Calculated properties

MgPbBi2 (space group P4/mmm), -2.4% biaxial strain in the (001) plane by PET-OMAD-S (machine-learned potential) => strain energy 3.469 meV per atom, average in-plane stress (tensile positive) -0.741 GPa
Sn3S2Se (space group P-3m1), +1.8% shear strain between [0001] and [1-100] by PBE => strain energy 1.187 meV per atom, shear stress 0.813 GPa
4H-carborundum, -0.75% biaxial strain in the (0001) plane by Vashishta (force field) => strain energy 1.675 meV per atom, average in-plane stress (tensile positive) -3.535 GPa
cubic perovskite caesium cadmium fluoride, +1% biaxial strain in the (001) plane by SevenNet-0 (machine-learned potential) => strain energy 1.180 meV per atom, average in-plane stress (tensile positive) 0.975 GPa
Ba8NBi4F (space group C2/m), +1% uniaxial strain along [001] by LDA => strain energy 0.698 meV per atom, uniaxial stress σ (positive in tension) 0.622 GPa
Cu4Al3 (space group C2/m), +1% biaxial strain in the (001) plane by PET-OMat-S (machine-learned potential) => strain energy 1.024 meV per atom, average in-plane stress (tensile positive) 1.230 GPa
fluorite calcium difluoride, -0.75% uniaxial strain along [110] by PET-OMAD-S (machine-learned potential) => strain energy 0.220 meV per atom, uniaxial stress σ (positive in tension) -0.732 GPa
CuAu-ordered GaAlN2, +3% uniaxial strain along [001], other dimensions held by LDA => strain energy 8.115 meV per atom
LaIr3GeSi (space group P6/mmm), -3% biaxial strain in the (0001) plane by PET-OMat-S (machine-learned potential) => strain energy 34.62 meV per atom, average in-plane stress (tensile positive) -11.34 GPa
mercury(II) sulfide (space group P6_3mc), -0.5% biaxial strain in the (10-10) plane by SevenNet-l3i5+D3(BJ) (machine-learned potential) => strain energy 0.232 meV per atom, average in-plane stress (tensile positive) -0.285 GPa
RbCuTe (space group P4/nmm), +1% biaxial strain in the (001) plane by PBE+D3 => strain energy 0.738 meV per atom, average in-plane stress (tensile positive) 0.409 GPa
ScZnInO4 (space group R3m), -0.8% uniaxial strain along [11-20] by PBEsol => strain energy 0.380 meV per atom, uniaxial stress σ (positive in tension) -1.161 GPa
La2ScAlO6 (space group R-3), +1.6% biaxial strain in the (0001) plane, other dimensions held by PBE => strain energy 7.664 meV per atom, average in-plane stress (tensile positive) 6.172 GPa
Ru7Rh3 (space group P-6m2), +3% shear strain between [1-100] and [0001] by CHGNet 0.3.0 (machine-learned potential) => strain energy 1.455 meV per atom, shear stress 1.100 GPa
CoNiO2 (space group R-3m), -1.2% biaxial strain in the (11-20) plane by rigid-ion Morse (force field) => strain energy 3.056 meV per atom, average in-plane stress (tensile positive) -4.429 GPa
ZrSi2O6 (space group C222), +1.2% biaxial strain in the (001) plane by PBEsol => strain energy 1.434 meV per atom, average in-plane stress (tensile positive) 1.164 GPa
CsLaNF (space group R3m), -1.5% uniaxial strain along [11-20] by PBE+D3(BJ) => strain energy 1.411 meV per atom, uniaxial stress σ (positive in tension) -1.338 GPa
Ga4AlAsPSb3 (space group Cm), +1.5% uniaxial strain along [001] by PET-MAD-S 1.6+D3(BJ) (machine-learned potential) => strain energy 1.898 meV per atom, uniaxial stress σ (positive in tension) 1.619 GPa
BaPd2PAs (space group P4/mmm), +1% biaxial strain in the (001) plane by PBEsol => strain energy 1.366 meV per atom, average in-plane stress (tensile positive) 1.264 GPa
Co2GeSi (space group P2_1), +3% biaxial strain in the (001) plane by PBEsol => strain energy 20.52 meV per atom, average in-plane stress (tensile positive) 9.292 GPa
corundum-type In2O3 (space group R-3c), -0.5% biaxial strain in the (10-10) plane by PBE => strain energy 0.552 meV per atom, average in-plane stress (tensile positive) -1.108 GPa
CoAg2Cu5 (space group P3m1), -0.75% uniaxial strain along [1-100] by PET-OMat-S (machine-learned potential) => strain energy 0.271 meV per atom, uniaxial stress σ (positive in tension) -0.863 GPa
YScAlN3 (space group P3m1), +0.5% biaxial strain in the (0001) plane by PBE => strain energy 0.753 meV per atom, average in-plane stress (tensile positive) 2.148 GPa
β-divanadium nitride, +1% uniaxial strain along [11-20] by GFN1-xTB (tight binding) => strain energy 0.701 meV per atom, uniaxial stress σ (positive in tension) 1.708 GPa
Ge2As2Te5 (space group P-3m1), +3% uniaxial strain along [11-20] by rev-vdW-DF2 => strain energy 5.143 meV per atom, uniaxial stress σ (positive in tension) 1.980 GPa
CdHgSSe (space group P3m1), +2% biaxial strain in the (0001) plane by LDA => strain energy 5.763 meV per atom, average in-plane stress (tensile positive) 1.825 GPa
rutile TiO2 (space group P42/mnm), +1.5% biaxial strain in the (110) plane by Buckingham (force field) => strain energy 7.845 meV per atom, average in-plane stress (tensile positive) 8.001 GPa
In3GaTe2Se2 (space group P3m1), +2% uniaxial strain along [1-100] by PBE+D3(BJ) => strain energy 1.852 meV per atom, uniaxial stress σ (positive in tension) 1.071 GPa
HfZr3O8 (space group Pmm2), -2.4% uniaxial strain along [010] by MACE-MPA-0 (machine-learned potential) => strain energy 3.595 meV per atom, uniaxial stress σ (positive in tension) -4.186 GPa
TaNbV2O10 (space group Pm), +2.4% biaxial strain in the (100) plane, other dimensions held by PET-OMAD-S (machine-learned potential) => strain energy 17.84 meV per atom, average in-plane stress (tensile positive) 8.546 GPa
PtNiAl2 (space group P2_1), +0.8% biaxial strain in the (010) plane by PBEsol => strain energy 1.610 meV per atom, average in-plane stress (tensile positive) 2.459 GPa
Ba2SrCaTi4O12 (space group I4/mmm), -1% biaxial strain in the (110) plane by PBEsol => strain energy 3.066 meV per atom, average in-plane stress (tensile positive) -3.843 GPa